Computed values

CsCl-type NpAs (Pm-3m) by r2SCAN → E_f -1.02 eV per atom
Al4C4Si (#186) by r2SCAN → E_f -0.09 eV per atom
MoNa2O4 (#63) by r2SCAN → E_f -2.20 eV per atom; vs lab value: MoNa2O4 (Fd-3m): formation enthalpy -364 kcal/mol (298 K)
AgCuBr2 (I-42d) by r²SCAN+rVV10 → E_f -0.33 eV per atom
CaGdPt2 (Fm-3m) by r2SCAN → E_f -1.09 eV per atom
Co2IPr2Si2 (#11) by r2SCAN → E_f -0.87 eV per atom
Ag2LuPd (#123) by PBEsol → E_f -0.39 eV per atom
Ge4Mo3Si2 (#129) by r2SCAN → E_f -0.23 eV per atom